DFT results

| Compound | Case | Functional | Remark | Result |
|---|---|---|---|---|
| W dopant on the Zr site at the 180° (010) domain wall in orthorhombic Pca2_1 ZrO₂ | with the tetragonal pattern reversed and the polar layers in register, which is locally Pbca, charge +2, defect at (0, 0, 0) of the non-polar parent's cell, one defect per 54 Å² of wall | r2SCAN+rVV10 | not checked against measurements; uncorrected for its images' field, which can attract the wall | energy of attraction between the defect and the domain wall (negative if they repel) -0.010 eV; abs(E_domain 1 − E_domain 2) of the defect 0.001 eV |
| Gd dopant on the Hf site at the 180° (100) domain wall in orthorhombic Pca2_1 Hf₀.₅Zr₀.₅O₂ | with the tetragonal pattern kept and the polar layers in register, cations ordered in planes that alternate along c, charge -1, defect at (0, 0, 0) of the non-polar parent's cell, one defect per 51 Å² of wall | PBEsol on r2SCAN+rVV10 geometries | not checked against measurements; the two domains differ here, though by symmetry they shouldn't; the fixed cell favours places midway through a step; uncorrected for its images' field, which can attract the wall | energy of attraction between the defect and the domain wall (negative if they repel) -0.010 eV |
| two paired substitutional Sc on Al sites at the 180° domain boundary on the (213̄0) plane in wurtzite AlN | an IDB* with a kink every 2½ cells, whose step moves those kinks, charge 0, defect at (0.333, 0.667, 0) and (-0.333, 0.333, 0.5) of the non-polar parent's cell, one defect per 82 Å² of wall | r2SCAN+rVV10 | not checked against measurements | energy of attraction between the defect and the domain wall (negative if they repel) 0.015 eV; abs(E_domain 1 − E_domain 2) of the defect 0.000 eV |
| Al_Ga substitutional defect at the 180° DW on (101̄0) in wz-GaN | the zigzag inversion boundary IDB*, charge 0, one defect per 99 Å² of wall | PBEsol on r2SCAN+rVV10 geometries | not checked against measurements | energy of attraction between the defect and the domain wall (negative if they repel) 0.051 eV; abs(E_domain 1 − E_domain 2) of the defect 0.000 eV |